DFT results

zinc-blende gallium(III) phosphide, Te at the P position next to a Ga monovacancy, charge +1, spin 3/2, about C3v symmetry, nucleus: P with 3 Ga at 2.35 to 2.37 Å, with the most spin, mean of 3 alike by PBEsol on HSE06 geometries (remark: the ground state is unsure; not a gapped ground state in this method; the isotropic part lacks core polarization; in a test radical the isotropic part was over 25% off the all-electron value) → isotropic ³¹P hyperfine coupling constant 84.7 MHz, ³¹P anisotropic hyperfine coupling constant b (A∥ = a + 2b) 53.3 MHz